Computed values

According to LAK on r²SCAN geometries, Lu-substituted InGaZnO₄ (R3m, 11.1% of the Zn sublattice, 1.4×10²¹ cm⁻³) (layered Ga/Zn ordering, periodically repeated neutral impurities, r2SCAN lattice of the pure host crystal, spin-orbit coupling not included) (remark: the same calculation in HSE06 missed its lab check) has a calculated dopant-induced band-gap change ΔE_g between host-derived band edges of 0.180 eV.
At the LAK on r²SCAN geometries level, an O atom (bonded to 2 In and 1 Ga; 3.37 Å from the defect) at an O vacancy holding two H (charge 0; as two H on metals; the missing O was bonded to 1 In, 1 Ga and 1 Zn; nearest metals Ga at 1.8 Å, Zn at 1.9 Å, In at 2.2 Å, Ga at 3.2 Å and Ga at 3.5 Å) in amorphous phase of In-Ga-Zn-O with 3:2:1 cation stoichiometry (remark: such values missed their lab check; a learned potential made the glass) shows a nuclear quadrupole coupling constant C_Q of ¹⁷O of 4.44 MHz.